Simulation summary

O_i in a melt-quenched a-InGaZnO4 model, dT/dt = -270 K/ps during the quench, at a site where it rests at charge 0 as a peroxide ion, with O bonded to Zn at 1.91 Å, Ga at 2.05 Å, and O bonded to Ga at 1.98 Å, Zn at 1.99 Å by HSE06 (relaxed in HSE06) (remark: a learned potential made the glass; not checked against measurements, and a related check on crystals missed; one site in one model) -> (-/0) acceptor level below the conduction band 1.17 eV, (2-/-) double acceptor level below the conduction band 1.12 eV, (2-/0) transition level above the valence band 1.38 eV, (-/0) acceptor level above the valence band 1.36 eV, (2-/-) double acceptor level above the valence band 1.40 eV